First-principles data

DFT (r2SCAN) run on amorphous In-Ga-Zn oxide (In:Ga:Zn = 1:1:2), O atom (bonded to 2 Ga and 1 Zn at 1.85 to 1.93 Å), defect-free, quenched sample 6 (remark: such values missed their lab check; a learned potential made the glass) finished: C_Q (e²qQ/h) of ¹⁷O = 5.72 MHz, quadrupolar asymmetry parameter ηQ = 0.38
DFT (r2SCAN) run on In-Ga-Zn oxide (amorphous, 2:3:1 metal atomic ratio), O atom (bonded to 1 In, 1 Ga and 2 Zn; 3.18 Å from the defect) at an O vacancy (charge 0; the missing O was bonded to 1 In, 1 Ga and 1 Zn; nearest metals Ga at 1.4 Å, Zn at 2.0 Å, In at 2.0 Å, In at 3.3 Å and Zn at 3.4 Å) (remark: such values missed their lab check; a learned potential made the glass) finished: C_Q (e²qQ/h) of ¹⁷O = -2.74 MHz, quadrupolar asymmetry parameter ηQ = 0.76